First-principles data

r2SCAN predicts that BaCuBS₃ (C2/m, monoclinic) has an average Ba Bader charge of 1.54 e, an average Cu Bader charge of 0.40 e, an average B Bader charge of 1.73 e and an average S Bader charge of -1.22 e.
r2SCAN+rVV10 gives the 121Sb Mössbauer spectrum of Ba8SbP4 (F-43m) an isomeric shift of Sb referred to InSb of 0.30 mm/s and a Sb quadrupole coupling constant of 0.00 mm/s.
r2SCAN shifted to the HSE06 gap predicts that enargite-type copper selenophosphate has a refractive index at 589 nm for light polarized along a of 3.16, an index of refraction for b-polarized light (589 nm) of 3.44 and a n_c(589 nm) of 3.83.
HSE06 predicts that Y₂MgRhO₆ (R3, rhombohedral) has a maximum absolute local magnetic moment on Rh (atomic-sphere integration) of 0.59 Bohr magnetons.
HSE06 gives Nb8O3(PO4)(P2O7)7 (P1) a computed minimum vertical gap between the valence and conduction bands of 1.32 eV.
r2SCAN gives Sc₄RuIn (C2/c, monoclinic) a magnetization M of 0.15 μB/atom.
r2SCAN+rVV10 predicts that UP₂S₇ (Fddd, orthorhombic) has an elastic constant C44 of 14.0 GPa, an elastic constant C55 of 11.7 GPa and an elastic constant C66 of 10.3 GPa.
r2SCAN gives Fe₂CrSe₄ (Cm, monoclinic) an E_f of -0.50 eV/atom.
HSE06 gives ZnPSeS₂ (C2/m, monoclinic) a computed minimum vertical gap between the valence and conduction bands of 3.09 eV and a computed band gap in the presence of spin-orbit coupling of 2.78 eV.
r2SCAN+rVV10 gives RbCuCrTe₂S (P2₁/m, monoclinic) an avg. Bader vol. (Rb) of 27.3 Å³, an avg. Bader vol. (Cu) of 14.3 Å³, an avg. Bader vol. (Cr) of 10.8 Å³, an avg. Bader vol. (Te) of 38.2 Å³ and an avg. Bader vol. (S) of 25.1 Å³.
HSE06 gives CdTcF₆ (R3̄, rhombohedral) a computed band gap of 4.19 eV.
HSE06 predicts that Pt₂AgAu (R3̄m, rhombohedral) has a computed band gap of 0.00 eV.
r2SCAN+U+rVV10 predicts that FeSbO₂Br (P2₁, monoclinic) has an electron m* at 16° relative to the c axis of 8.3 m_e, an electron mass in a direction 16° away from the perpendicular to the b–c plane of 13 m_e and an electron mass parallel to the b-axis of 20 m_e.
r2SCAN gives Y₄Cu₃Ga (R3̄m, rhombohedral) a spectral position of the reflectivity minimum of 500 nm and a reflectivity at the bottom of the spectral dip of 39 %.
r2SCAN+rVV10 gives Sr₆AsP₃ (P2₁/c, monoclinic) a number of electrons in occupied 4s states per As atom of 1.8, a barycentre of the filled part of the As 4s band referenced to the valence band edge E_v of -8.89 eV, a number of electrons in occupied 4p states per As atom of 5.0, a barycentre of the filled part of the As 4p band referenced to the valence band edge E_v of -0.76 eV, a number of electrons in occupied 3p states per P atom of 4.9 and a barycentre of the filled part of the P 3p band referenced to the valence band edge E_v of -0.75 eV.
r2SCAN gives the Mössbauer hyperfine parameters of 99Ru in ruthenium (P6₃/mmc, hexagonal) a site-averaged isomer shift δ_IS (rel. to Ru metal) of 0.04 mm/s.